Q: What does DFT (r2SCAN) give for O8 Si3 Ti1 in P3m1, #156 (under biaxial strain of +3% in the (10-10) plane)?
A: The hole mass (harmonic mean over directions) is 1.444 m_e and the mean in-plane stress, positive in tension is 5.945 GPa.

Task: estimate the DFT (r2SCAN) result for Ge1 O6 Si1 Ti1 in P2, #3 (-2.4% [001] uniaxial strain).
Answer: longest distance from O to its first shell of neighbours 1.805 Å and mean transverse strain 0.873 %

Q: What does DFT (PBEsol) give for Cd1 Mo1 O6 Si1 in P312, #149 (ε = +3.6% along [1-100], all other strain components zero)?
A: The energy relative to the unstrained cell is 12.02 meV/atom and the uniaxial stress, positive in tension is 9.664 GPa.

Q: What does DFT (PBEsol) give for Al1 Au1 Fe1 Mn1 in F-43m, #216?
A: The volume is 13.5 Å³ per atom.